Simulation summary

According to r2SCAN, rock salt yttrium monoselenide has a density of states N(E) averaged over approximately E_F ± 0.4 eV of 0.496 states/eV per atom.
At the TASK level, a neutral P vacancy (site 3 of 6) in Al7P6As (R3m) (56-atom cell) (remark: doubtful) shows a total spin moment per cell of 1.013 μ_B.